[r2SCAN meta-GGA] Co3Pt4Cu5 (space group P3m1, no. 156), under uniaxial strain of +1.5% in the [11-20] direction: magnetic moment per atom = 0.51 μ_B/atom
[PET-OMat-S (machine-learned potential)] Hf5AgIn4 (space group P4/mmm, no. 123): formation energy = -0.12 eV atom⁻¹
[HSE06+D3(BJ)] Ta2MoWS8 (space group Pmm2, no. 25) (remark: doubtful: it includes the strain energy of another functional's geometry): formation energy = -1.13 eV atom⁻¹
[r²SCAN+D3(BJ)] TaF3Br (space group C2/m) (remark: doubtful): me* = 5.85 m₀
[r2SCAN meta-GGA] Al4ZrGeS10 (space group Amm2, no. 38): density = 2.971 g/cm^3, mean nearest-neighbour distance = 2.372 angstrom, unit-cell edge length a = 11.70 angstrom, unit-cell parameter b = 4.777 angstrom, cell parameter along the c axis = 11.84 angstrom, average distance from the S site to its first coordination shell = 2.448 angstrom
[B3LYP] SrMoWS6 (space group C2, no. 5): calculated band-gap energy = 1.60 eV
[MACE-MPA-0 (machine-learned potential)] Ta2FeIr2CoAl2 (space group P-4m2, no. 115) (remark: doubtful: it relaxed to a cell whose proportions differ from the given one's by over 8%): minimum optical phonon frequency ω_min at the Γ point (imaginary modes negative) = 90.26 1/cm
[GGA-PBEsol] FeCoNi2 (space group Pmm2, no. 25), shear strain of +2.25% between the [001] and [100] directions: mean nearest-neighbour distance = 2.427 angstrom, minimum distance from Co to its nearest neighbors = 2.419 angstrom, maximum first-shell Co–neighbour separation r_max = 2.497 angstrom
[rev-vdW-DF2] vanadium oxydifluoride (space group Imm2, no. 44), spin spiral with a rotation angle of 90°: mean nearest-neighbour distance = 1.801 angstrom
[r2SCAN meta-GGA] Fe4IrIn5 (space group P4/mmm, no. 123) (remark: doubtful: it includes the strain energy of another functional's geometry): formation energy = 0.27 eV atom⁻¹
[r2SCAN meta-GGA] CoNiGe2 (space group P21/m, no. 11): ⟨dNN⟩ (Ge site, 12-fold coordination) = 2.687 angstrom
[optB88-vdW] molybdenum disulfide (space group R-3m, no. 166): density of electronic states g(E) within roughly 0.2 eV on either side of the Fermi level = 0.430 states/eV per atom, Fermi-surface average of vF = 3.705 10⁵ m/s